When Mg6SbPAs2 (Fmm2, No. 42) is calculated with PBE0, the calculated band gap is 2.3 eV. When a LiCaGaAs2(11-20) slab (P3m1, No. 156) (slab thickness = 8.3 Å) is calculated with DFT-LDA, the calculated band gap is 0.5 eV.